[DFT-r2SCAN] CaMgGe (F-43m): harmonic mean of the directional hole effective masses = 0.981 m₀, GH = 30.98 GPa, Hill Young's modulus EH = 75.51 GPa, elastic constant C11 = 102.9 GPa, elastic constant C12 = 15.66 GPa